Calculated properties

## CdZnP<sub>4</sub> (cadmium zinc phosphide) in P4<sub>1</sub>
r2SCAN results
net magnetization: 0.00 μB per atom

## pyrochlore Ho<sub>2</sub>Ti<sub>2</sub>O<sub>7</sub>
r2SCAN+U results
remark: 4f moments left out
net magnetization: 0.00 μB per atom

## CaZr<sub>8</sub>Mo<sub>4</sub>Sn<sub>3</sub>B<sub>20</sub> in P-3m1
r2SCAN results
formation energy per atom: -0.80 eV per atom

## NaCa<sub>7</sub>W<sub>8</sub>O<sub>31</sub>F in P1
r2SCANh results
ρ: 6.12 g/cc

## Pb<sub>2</sub>TiO<sub>4</sub> (lead titanium oxide) in P4<sub>2</sub>/mbc
HSE06 results
calculated bandgap energy: 2.54 eV

## Zn<sub>2</sub>Be<sub>4</sub>SeS<sub>5</sub> in Cm
r2SCAN+rVV10 results
formation energy per atom: -1.09 eV per atom

## Cd3I5 in P3m1
HSE06 results
calculated bandgap energy: 2.62 eV

## In<sub>6</sub>Al<sub>29</sub>P<sub>36</sub>H<sub>3</sub> in P3m1
r2SCAN results
formation energy per atom: -0.62 eV per atom

## V<sub>3</sub>Mn<sub>5</sub>Si<sub>16</sub> (vanadium manganese silicide) in I4/mmm, (110) surface
r2SCAN results
E<sub>surf</sub>: 1.65 J/m^2

## Sr2TaVO6 in I4/m
r2SCAN+U results
V/N: 12.4 A^3/atom

## Mg<sub>2</sub>SbCl in I-42d
r2SCAN+rVV10 results
V/N: 29.3 A^3/atom

## Fe3B4 in Immm, (112) surface
r2SCAN results
workfunction: 4.88 eV

## CsC<sub>9</sub> (cesium carbide) in P6/mmm
r2SCAN results
formation energy per atom: -0.07 eV per atom

## RbAg<sub>2</sub>VO<sub>4</sub> (rubidium silver vanadium oxide) in I-42m
HSE06 results
calculated bandgap energy: 2.76 eV

## Lu<sub>2</sub>O<sub>2</sub>Te in Pnma
r2SCAN results
calculated bandgap energy: 2.08 eV

## BiTe<sub>2</sub> (bismuth telluride) in P-3m1, (10-10) surface
rev-vdW-DF2 results
workfunction: 4.62 eV

## Hf<sub>15</sub>N<sub>16</sub> (hafnium nitride) in R-3m
r2SCAN+rVV10, for its lowest face results
E<sub>surf</sub>: 0.34 J/m^2
work function: 6.17 eV

## Ca<sub>4</sub>WO<sub>7</sub> (calcium tungsten oxide) in P2<sub>1</sub>, (001) surface
RPBE results
RPBE-calculated hydrogen adsorption energy ΔE_H*: 0.31 eV

## Na<sub>3</sub>LiMo<sub>6</sub>Se<sub>8</sub> (sodium lithium molybdenum selenide) in P-1
r2SCAN results
modulus of elasticity in shear: 30 GPa
Young's modulus (Y): 74 GPa

## ThUO4 in P4/mmm
r2SCAN results
formation energy per atom: -3.92 eV per atom

## La<sub>2</sub>Th<sub>2</sub>CN<sub>3</sub> in R-3m
r2SCAN results
ρ: 8.92 g/cc
energy above the lowest-energy combination of other phases: 17 meV per atom
cohesive energy of the solid: 6.56 eV per atom
total DOS at the Fermi energy: 0.21 per eV per atom

## CaCo<sub>3</sub>Ti<sub>4</sub>O<sub>12</sub> (calcium cobalt titanium oxide) in Im-3
r2SCAN+U results
formation energy per atom: -2.71 eV per atom

## PuO<sub>2</sub>(SO<sub>4</sub>) in P-1
HSE06 results
calculated minimum direct energy gap: 3.48 eV

## Cd<sub>4</sub>Ta<sub>2</sub>O<sub>9</sub> (cadmium tantalum oxide) in Cc, (10-1) surface
r2SCAN results
E<sub>surf</sub>: 1.02 J/m^2